Calculated properties

We ran PBEsol (partly with r2SCAN force constants) + T-matrix on Ta substituting for C (TaC) in 4H-carborundum (space group P6₃mc, no. 186) (4H structure, tantalum off-center at the quasicubic carbon site, in the +1 charge state) (remark: not checked against measurements; the defect's scattering is probably a little low; a weak resonance can come from the cell's size; from a small supercell, whose images affect the defect strongly) and found that its resonant phonon-scattering frequency is 3.3 THz.